[PET-OMat-S+D3(BJ) (machine-learned potential)] Al4InAs3Sb2 [Cm] (remark: without LO-TO splitting): highest zone-center phonon frequency = 356 cm-1
[PET-OMat-S (machine-learned potential)] copper indium telluride [Pmn2_1], Cd replacing Cu (Cd_Cu), 1/8 substitution: substitution energy = -0.38 eV
[SevenNet-l3i5 (machine-learned potential)] ZrHf3Pb2Ba2O12 [P-4m2]: volume = 14.8 Å³/atom
[r2SCAN+SOC] PdSr2 [I4/mcm]: calculated band gap = 0.00 eV
[MACE-MPA-0 (machine-learned potential)] RhNb [P2_1/m]: formation energy = -0.41 eV/atom
[MACE-MPA-0 (machine-learned potential)] NbV4B6 [Cmmm], Ta substituting for V (site 2 of 2), 1 in 16: substitution energy = 0.18 eV
[PBEsol+DMFT] A15 PtNb3 [Pm-3n], Ru replacing Pt (Ru_Pt), with 25% ruthenium: largest lasting moment of a d shell in the paramagnet = 0.090 μB, largest instantaneous moment of a d shell = 1.732 μB
[DFT-PBEsol] L12 FeNi3 [Pm-3m], Bi replacing Ni (Bi_Ni), 1/24 substitution: substitution energy = 2.28 eV